{"compound": "MgHf3O", "space_group": "Cmcm", "method": "r2SCAN", "ρ_calc [g/cc]": 10.77, "energy relative to the most stable decomposition products [meV per atom]": 181, "energy of cohesion [eV per atom]": 5.75, "DOS(EF) [per eV per atom]": 0.54}
{"compound": "Ra3SrTi4O12", "space_group": "I4mm", "method": "G₀W₀@r²SCAN", "one-shot GW band gap [eV]": 3.58}
{"compound": "Sr3Al2O6", "space_group": "C2/c", "method": "r2SCAN", "atomic volume [Å3/atom]": 14.4}
{"compound": "BaGa2B2O7", "space_group": "Cmcm", "system": "(111) slab", "method": "r2SCAN", "γ_surf [J/m2]": 1.06}
{"compound": "MgAl2Se4", "space_group": "I-4", "method": "HSE06", "calculated VBM–CBM gap [eV]": 3.78}
{"compound": "BaBi2O4", "space_group": "C2/m", "system": "vanadium replacing Bi", "method": "the study of a defect in HSE06 (with r²SCAN+rVV10's lattice and size correction)", "donor level below the CBM (HSE06) [eV]": 1.05, "defect acceptor charge transition level (CTL) relative to EV from the HSE06 hybrid functional [eV]": 2.73, "HSE06 ionization energy of the deepest defect level, measured from the nearer band edge [eV]": 1.54}
{"compound": "LiBaP", "space_group": "P63/mmc", "method": "r2SCAN", "K0 [GPa]": 42}
{"compound": "Sr2ZnTeO6", "space_group": "C2/m", "method": "r²SCAN+rVV10", "ρ_calc [g/cc]": 6.20, "energy relative to the most stable decomposition products [meV per atom]": -7, "energy of cohesion [eV per atom]": 4.82}
{"compound": "CeMnSi2", "space_group": "Cmcm", "method": "r2SCAN", "K0 [GPa]": 85}
{"compound": "AgCdGaTe3", "space_group": "C2221", "method": "r²SCAN+rVV10", "net magnetic moment μ [Bohr magnetons per atom]": 0.00}
{"compound": "Ni2ZnSb", "space_group": "Fm-3m", "system": "(210) slab, no spin", "method": "r2SCAN", "E_vac − EF [eV]": 4.54}
{"compound": "SbO(PO4)", "space_group": "C2/c", "method": "HSE06", "calculated minimum direct energy gap [eV]": 4.90, "calculated band gap including spin-orbit coupling [eV]": 4.90}